First-principles data

VSn4 in I-42m | optPBE-vdW | density of electronic states g(E) within roughly 0.4 eV on either side of the Fermi level 0.613 states/eV per atom
NbW3Se7Te in P3m1 | PBEsol | density of electronic states g(E) within roughly 0.4 eV on either side of the Fermi level 0.263 states/eV per atom
SnGe4C7 in P3m1 | TASK | density of electronic states g(E) within roughly 0.4 eV on either side of the Fermi level 0.152 states/eV per atom
Sc4CSeS2 in P-1, -2.4% biaxial strain in the (001) plane | PBEsol | density of electronic states g(E) within roughly 0.4 eV on either side of the Fermi level 0.304 states/eV per atom | E(ε) − E(0) 13.49 meV atom⁻¹ | average in-plane stress (tensile positive) -5.624 GPa
Ga2Cu4AgLiS8 in Amm2, under biaxial strain of +2% in the (010) plane, other dimensions fixed | r²SCAN | density of electronic states g(E) within roughly 0.4 eV on either side of the Fermi level 0.672 states/eV per atom | average in-plane stress (tensile positive) 2.887 GPa
Lu6O3N2 in C2/m, biaxially strained by +0.75% in the (100) plane | PBEsol | density of electronic states g(E) within roughly 0.4 eV on either side of the Fermi level 0.322 states/eV per atom | E(ε) − E(0) 1.480 meV atom⁻¹ | average in-plane stress (tensile positive) 2.261 GPa
Ga3In3N3PAs2 in P1, at p = 4.5 GPa | r²SCAN | density of electronic states g(E) within roughly 0.4 eV on either side of the Fermi level 0.136 states/eV per atom
Ga2Sc3La2N7 in I4mm | PBEsol | density of electronic states g(E) within roughly 0.4 eV on either side of the Fermi level 0.245 states/eV per atom
CoPt7 in I4/mmm | PBEsol (remark: not the ground state) | density of electronic states g(E) within roughly 0.4 eV on either side of the Fermi level 1.452 states/eV per atom | Hill shear modulus 85.91 GPa | Hill-averaged Young's modulus 233.6 GPa | max. atomic spin moment ms 2.079 μB | Poisson's ratio (Voigt–Reuss–Hill average) 0.360 | longitudinal acoustic velocity (polycrystalline average) 4.401 km s⁻¹
Cu3SrBaO5 in C2/m, C2/m site ordering, fraction of unlike pairs = 100% | r2SCAN-L | density of electronic states g(E) within roughly 0.4 eV on either side of the Fermi level 0.271 states/eV per atom
ordered Zr5Mo0.5W0.5 in P-1 | HSE06 | density of electronic states g(E) within roughly 0.4 eV on either side of the Fermi level 1.008 states/eV per atom
Sn5SSe5Te4 in P3m1, biaxially strained by +2% in the (0001) plane | rev-vdW-DF2 | density of electronic states g(E) within roughly 0.4 eV on either side of the Fermi level 0.428 states/eV per atom | E(ε) − E(0) 4.826 meV atom⁻¹ | average in-plane stress (tensile positive) 1.129 GPa
Mo3HfSe2Te6 in P3m1 | r2SCAN+rVV10 | density of electronic states g(E) within roughly 0.4 eV on either side of the Fermi level 0.205 states/eV per atom
Co6TiGe6 in P6/mmm, -1.5% uniaxial strain parallel to [0001] | OFR2 | density of electronic states g(E) within roughly 0.4 eV on either side of the Fermi level 0.683 states/eV per atom
CuFe2Ba3O8 in Pmmm | PBEsol | density of electronic states g(E) within roughly 0.4 eV on either side of the Fermi level 0.254 states/eV per atom | spin polarization around the Fermi energy -27.08 % | max. atomic spin moment ms 2.836 μB
La3Zr3Pd8 in R3 | r²SCAN | density of electronic states g(E) within roughly 0.4 eV on either side of the Fermi level 0.640 states/eV per atom
Sb5BP6 in C2/m | r²SCAN | density of electronic states g(E) within roughly 0.4 eV on either side of the Fermi level 0.149 states/eV per atom
ordered Zr0.5Ti2.5N4 in Cmmm, lattice fixed to that of ZrTi5O8 | PBEsol | density of electronic states g(E) within roughly 0.4 eV on either side of the Fermi level 0.330 states/eV per atom
Mo14NbTi in Cmmm, under uniaxial strain of +3% in the [001] direction, other dimensions fixed | r²SCAN | density of electronic states g(E) within roughly 0.4 eV on either side of the Fermi level 0.568 states/eV per atom | axial stress under uniaxial loading (tensile positive) 10.94 GPa
YFeCd5 in P4/mmm, +0.8% biaxial strain in the (110) plane | HSE06 (remark: not the ground state) | density of electronic states g(E) within roughly 0.4 eV on either side of the Fermi level 0.463 states/eV per atom | max. atomic spin moment ms 3.125 μB
Pb5Ge4Si7 in Pm, +5.4% shear deformation between [010] and [001] | HSE06 | density of electronic states g(E) within roughly 0.4 eV on either side of the Fermi level 0.171 states/eV per atom
MnSb4 in Fmmm | MVS | density of electronic states g(E) within roughly 0.4 eV on either side of the Fermi level 0.502 states/eV per atom | max. atomic spin moment ms 3.466 μB
Pu4LaCo3 in I4/mcm | r²SCAN (remark: doubtful) | density of electronic states g(E) within roughly 0.4 eV on either side of the Fermi level 1.623 states/eV per atom | spin polarization around the Fermi energy 59.58 % | Hill shear modulus 9.63 GPa | Hill-averaged Young's modulus 27.10 GPa | elastic modulus C11 82.54 GPa | elastic modulus C12 58.92 GPa
Cr6ZrGe6 in P6/mmm, -2.25% uniaxial strain parallel to [0001] | MS-PBEl | density of electronic states g(E) within roughly 0.4 eV on either side of the Fermi level 0.714 states/eV per atom